First-principles data

When a LaOBr/HfS3 van der Waals heterostructure is calculated with r2SCAN+rVV10, the interlayer binding energy per unit area is 12.9 meV/Å², the interfacial distance is 3.44 angstrom and the interface dipole Δ is -0.0146 eV.
We ran r2SCAN+rVV10 on phosphorene on HgI2 and found that its interlayer binding energy per unit area is 12.0 meV/Å², its interfacial distance is 3.56 angstrom and its interface dipole Δ is 0.0154 eV.
When a LaOI/ZrSe3 van der Waals heterostructure is calculated with r2SCAN+rVV10, the interlayer binding energy per unit area is 12.3 meV/Å², the interfacial distance is 3.68 angstrom and the interface dipole Δ is -0.0296 eV.
When Mo0.75W0.25S2 on WSeS is calculated with r2SCAN+rVV10, the interlayer binding energy per unit area is 17.7 meV/Å², the interfacial distance is 3.38 angstrom and the interface dipole Δ is 0.0243 eV.
We ran r2SCAN+rVV10 on a SnSe/MoS2 van der Waals heterostructure and found that its interlayer binding energy per unit area is 20.9 meV/Å², its interfacial distance is 3.28 angstrom and its interface dipole Δ is -0.179 eV.
We ran r2SCAN+rVV10 on an antimonene/HgI2 van der Waals heterostructure and found that its interlayer binding energy per unit area is 9.58 meV/Å², its interfacial distance is 3.72 angstrom and its interface dipole Δ is -0.103 eV.
When a CH/SnSe2 van der Waals heterostructure is calculated with r2SCAN+rVV10 (remark: unreliable, as it has next to no gap), the interlayer binding energy per unit area is 13.1 meV/Å², the interfacial distance is 2.81 angstrom and the interface dipole Δ is -0.561 eV.
When a CF/Mo0.25W0.75Te2 van der Waals heterostructure is calculated with r2SCAN+rVV10, the interlayer binding energy per unit area is 14.9 meV/Å² and the interfacial distance is 3.33 angstrom.